Calculations on Cu_Cd in K2BaCd2Te4 (P-1) (1 out of 6) with PET-OMat-S+D3(BJ) (machine-learned potential) yield a substitution energy of 1.19 eV.
Calculations on S substituting for N in Hf6NO (P-31c) (1 in 4) with SevenNet-l3i5 (machine-learned potential) yield a substitution energy of 1.28 eV.
With r²SCAN, we obtain for As substituting for P (site 3 of 3) in InAl4P3Sb2 (Cm) (1 in 9) a substitution energy of 0.13 eV.
Calculations on Ag substituting for Cu in Pd5CuIn2 (Pbam) (1 in 4) with r²SCAN yield a substitution energy of 0.12 eV.
Calculations on Pb substituting for In (next to 1 In and 3 S) in In3GaSeS3 (Pm) (1 in 12) with r²SCAN yield a substitution energy of 1.40 eV.
With GAM, we obtain for Sr_La (site 1 of 2) in La3TiPd12 (P4/mmm) (1 out of 6) a substitution energy of 1.59 eV.
Calculations on Cs substituting for Ba in Ba4Sb3 (I-43d) (1 in 16) with r²SCAN yield a substitution energy of 2.22 eV.
With rev-vdW-DF2, we obtain for Mg_Hg in cinnabar-type mercury telluride (1 out of 12) (remark: doubtful: it includes the strain energy of another functional's geometry) a substitution energy of -1.15 eV.
Calculations on In_Cd (next to 1 S and 3 Te) in CdZn3S3Te (P3m1) (1 out of 6) with TM (remark: doubtful: it includes the strain energy of another functional's geometry) yield a substitution energy of 0.80 eV.
With AM05, we obtain for Cd_Ca in Ba2CaBiO6 (R-3) (1 out of 4) (remark: doubtful: it includes the strain energy of another functional's geometry) a substitution energy of 4.26 eV.
Calculations on Nb_Sn in stannite-type Cu2HgSnSe4 (1 out of 4) with r2SCAN+rVV10 (remark: doubtful: it includes the strain energy of another functional's geometry) yield a substitution energy of -0.28 eV.
With MACE-MPA-0 (machine-learned potential), we obtain for Sb substituting for Ge in GaGe2Bi (I-42d) (1 in 16) a substitution energy of -0.15 eV.
With HSE, we obtain for Ga substituting for In (6-fold site) in Ni2Ag2In5Bi (P3m1) (1 in 15) a substitution energy of -0.11 eV.
Calculations on Re_W (next to 8 V and 6 W) in TaV2W3 (P4/mmm) (1 out of 12) with r2SCAN-L (remark: doubtful: it includes the strain energy of another functional's geometry) yield a substitution energy of -0.78 eV.
Calculations on Nb_Ti in HfTiZn2 (P4/mmm) (1 out of 8) with r2SCAN+SOC (remark: doubtful: it includes the strain energy of another functional's geometry) yield a substitution energy of 0.57 eV.
Calculations on Mo_W in WCrO4 (Cmmm) (1 out of 4) with r2SCAN+rVV10 (remark: not the ground state; doubtful: the cells may differ in a second way, such as a distortion that only some of them made, so their differences needn't come from the stated change) yield a substitution energy of 0.05 eV.